First-principles data

Mg3Hg2SeTe4 in R3m (-1% biaxial strain in the (0001) plane) was studied in MACE-MPA-0+D3(BJ) (machine-learned potential), where its energy difference ΔE with respect to the unstrained lattice equals 1.562 meV per atom and its average in-plane stress (tensile positive) equals -0.773 GPa. CoAg in R-3m (at 4 GPa) was studied in PBEsol+DMFT, where its calculated band gap equals 0.00 eV.